DFT results

Crystal	Case	Method	Remark	Result
Ti–O bond cleavage in Ti(OH)₃-OTi(OH)₃ (TiO₂ cluster model) by two HF molecules in aqueous solution	3 extra explicit H2O, [preassociated etchant] = 1 M, via initial coordination of the entering group to the metal	ωB97M-V/SMD//B3LYP-D4	this method missed its lab check; includes the metal's uptake of water; the metal may hold too few waters; forms with a further bridge, which can be much lower, were left out	electronic energy of the third intermediate relative to the separated reactants (with the bond whole and a new group other than water on the metal) -155.0 kJ/mol; ΔEel(TS4, H transfer) vs. separated reactants -113.0 kJ mol⁻¹; electronic energy of the fourth intermediate relative to the separated reactants (with the bond whole and a new group other than water on the metal) -134.3 kJ/mol; ΔE_elec of TS5 (Ti-O bond rupture) relative to infinitely separated reactants -128.1 kJ mol⁻¹; electronic energy of the product complex relative to the isolated reactants -133.3 kJ mol⁻¹
aqueous cleavage of the Si-O bond of SiF3-OB(OH)3⁻ (a cluster model of borosilicate glass) by acid hydrolysis with H3O⁺	3 additional explicit water molecules, 1 M etchant, associative mechanism	ωB97M-V/SMD//B3LYP-D4	this method missed its lab check	ΔE_elec of the adduct intermediate Int3 vs. separated reactants -79.6 kJ mol⁻¹; electronic energy change from the isolated reactants to the fourth TS (cleavage of the silicon–oxygen bond) -64.5 kJ mol⁻¹; electronic energy of the product complex relative to the isolated reactants -78.2 kJ mol⁻¹
H₃PO₄-mediated Si–N bond breaking with H₃O⁺ participation in the Si(NH₂)₂(OH)-NHSiH₃ cluster model of SiN_x in aqueous media	microsolvated by 3 additional H2O, c(preassociated etchant) = 1 mol/L, associative path	ωB97M-V/SMD//B3LYP-D4	this method missed its lab check	ΔE_elec of the adduct intermediate Int3 vs. separated reactants -157.1 kJ mol⁻¹; electronic energy of the product complex relative to the isolated reactants -231.2 kJ mol⁻¹
the aqueous cleavage of the Si-O bond of SiF-O at a corner of the cage Si4O6, whose other corners bear H (a cluster model of SiO2) by H3PO4	3 further explicit waters, etchant at 1 mol/L, associative path	ωB97M-V/SMD//B3LYP-D4	this method missed its lab check	ΔE_elec of the adduct intermediate Int3 vs. separated reactants -50.8 kJ mol⁻¹; electronic energy change from the isolated reactants to the fourth TS (cleavage of the silicon–oxygen bond) -45.9 kJ mol⁻¹; electronic energy of the product complex relative to the isolated reactants -116.6 kJ mol⁻¹
reaction of HF with Si(OSiH₃)F₂–OSiH₃ (model compound for SiO₂) that cleaves the Si–O linkage in aqueous solution	4 additional explicit water molecules, 1 M etchant, associative mechanism	ωB97M-V/SMD//B3LYP-D4	this method missed its lab check	ΔE_elec of the adduct intermediate Int3 vs. separated reactants -56.6 kJ mol⁻¹; electronic energy change from the isolated reactants to the fourth TS (cleavage of the silicon–oxygen bond) -35.8 kJ mol⁻¹; electronic energy of the product complex relative to the isolated reactants -52.3 kJ mol⁻¹
Si-N cleavage reaction in silicon nitride wet etching by aqueous H₂F₃⁻ (model cluster Si(NH₂)₂F-NHSiH₃)	3 additional explicit water molecules, 1 M etchant, associative mechanism	ωB97M-V/SMD//B3LYP-D4	this method missed its lab check	ΔE_elec of the adduct intermediate Int3 vs. separated reactants -144.3 kJ mol⁻¹; electronic energy of the fourth transition state relative to the separated reactants (2 H transfers) -128.3 kJ/mol; IM4 adduct electronic energy relative to the sum of the isolated reactant energies -155.9 kJ mol⁻¹; electronic energy of the fifth transition state relative to the separated reactants (2 H transfers) -121.6 kJ/mol; electronic energy of the fifth intermediate (adduct) relative to the separated reactants -189.7 kJ mol⁻¹; electronic energy of the sixth transition state relative to the separated reactants (Si-N breaks) -133.1 kJ/mol
the aqueous cleavage of the Si-O bond of Si(OH)3-OSiH3 (a cluster model of SiO2) by water (helped by acetic acid)	3 further explicit waters, etchant at 1 mol/L, associative path	ωB97M-V/SMD//B3LYP-D4	this method missed its lab check	ΔE_elec of the adduct intermediate Int3 vs. separated reactants 0.5 kJ mol⁻¹; electronic energy change from the isolated reactants to the fourth TS (cleavage of the silicon–oxygen bond) 9.1 kJ mol⁻¹; electronic energy of the product complex relative to the isolated reactants -38.4 kJ mol⁻¹
HF-mediated Ge–O bond breaking with H₃O⁺ participation in the oxidized-SiGe model compound Ge(OH)₂F-OSiH₃ in water	microsolvated by 3 additional H2O, c(preassociated etchant) = 1 mol/L, associative path	ωB97M-V/SMD//B3LYP-D4	this method missed its lab check	ΔE_elec of the adduct intermediate Int3 vs. separated reactants -91.9 kJ mol⁻¹; electronic energy of the fourth transition state relative to the separated reactants (2 H transfers) -63.1 kJ/mol; IM4 adduct electronic energy relative to the sum of the isolated reactant energies -73.5 kJ mol⁻¹; electronic energy of the fifth transition state relative to the separated reactants (H transfer) -62.3 kJ/mol; electronic energy of the fifth intermediate (adduct) relative to the separated reactants -61.7 kJ mol⁻¹; electronic energy of the sixth transition state relative to the separated reactants (Ge-O breaks) -46.1 kJ/mol
aqueous-phase Ti–O bond scission in the TiO₂ cluster model Ti(OH)₃-OTi(OH)₃ by HO₂⁻ without O–O cleavage in the anion	microsolvated by 3 extra waters, 1 mol/L etchant, metal binds the entering ligand first	ωB97M-V/SMD//B3LYP-D4	this method missed its lab check; includes the metal's uptake of water; the metal may hold too few waters; forms with a further bridge, which can be much lower, were left out	electronic energy of the third intermediate relative to the separated reactants (with the bond whole and a new group other than water on the metal) -158.1 kJ/mol; ΔEel(TS4, H transfer) vs. separated reactants -110.1 kJ mol⁻¹; electronic energy of the fourth intermediate relative to the separated reactants (with the bond whole and a new group other than water on the metal) -148.7 kJ/mol; ΔE_elec of TS5 (Ti-O bond rupture) relative to infinitely separated reactants -111.1 kJ mol⁻¹; electronic energy of the product complex relative to the isolated reactants -123.4 kJ mol⁻¹
aqueous cleavage of the Si-O bond of SiH-O at a corner of the cage Si4O6, whose other corners bear H (a cluster model of hydrogen silsesquioxane) by water (helped by H3PO4)	3 additional explicit water molecules, 1 M etchant, associative mechanism	ωB97M-V/SMD//B3LYP-D4	this method missed its lab check	ΔE_elec of the adduct intermediate Int3 vs. separated reactants -31.3 kJ mol⁻¹; electronic energy of the fourth transition state relative to the separated reactants (Si-O breaks and 3 H transfers) 5.6 kJ/mol; electronic energy of the product complex relative to the isolated reactants -114.8 kJ mol⁻¹
the aqueous cleavage of the Hf-O bond of Hf(OH)3-OZr(OH)3 (a cluster model of doped or mixed HfO2) by HF2⁻	3 further explicit waters, etchant at 1 mol/L, a path on which the metal first binds the new group	ωB97M-V/SMD//B3LYP-D4	this method missed its lab check; includes the metal's uptake of water; the metal may hold too few waters; forms with a further bridge, which can be much lower, were left out	electronic energy of the third intermediate relative to the separated reactants (with the bond whole and a new group other than water on the metal) -223.2 kJ/mol; electronic energy change from the isolated reactants to the fourth TS (cleavage of the hafnium–oxygen bond) -166.8 kJ mol⁻¹; electronic energy of the product complex relative to the isolated reactants -200.4 kJ mol⁻¹
the aqueous cleavage of the Si-N bond of SiF3-NHSiH3 (a cluster model of silicon nitride) by HF with H3PO4	3 further explicit waters, etchant at 1 mol/L, its parts already together, associative path	ωB97M-V/SMD//B3LYP-D4	this method missed its lab check	ΔE_elec of the adduct intermediate Int3 vs. separated reactants -131.9 kJ mol⁻¹; electronic energy of the product complex relative to the isolated reactants -128.9 kJ mol⁻¹
aqueous cleavage of the Si-Si bond of SiH(NH2)2-SiH3 (a cluster model of silicon-rich nitride) by HF2⁻	3 additional explicit water molecules, 1 M etchant, associative mechanism	ωB97M-V/SMD//B3LYP-D4	this method missed its lab check	electronic energy of the third intermediate relative to the separated reactants (with the bond broken and a new group on the center) -100.5 kJ/mol; ΔEel(TS4, H transfer) vs. separated reactants -64.7 kJ mol⁻¹; electronic energy of the product complex relative to the isolated reactants -204.4 kJ mol⁻¹